Computed values

GeSi7C4 (space group P3m1); GFN1-xTB (tight binding); mean density of states in a window of roughly ±0.4 eV centred on EF 0.137 states/eV per atom
FeNi2Te4 (space group Fd-3m, No. 227); PBE; mean density of states in a window of roughly ±0.4 eV centred on EF 0.607 states/eV per atom
Pb3HfNb2O9 (space group Cmmm, No. 65), -2.4% biaxial strain in the (001) plane; PBEsol; mean density of states in a window of roughly ±0.4 eV centred on EF 0.303 states/eV per atom; average in-plane stress (σxx + σyy)/2 (tensile > 0) -10.86 GPa
In3Ga3N4As2 (space group P3m1, No. 156); PBE; mean density of states in a window of roughly ±0.4 eV centred on EF 0.158 states/eV per atom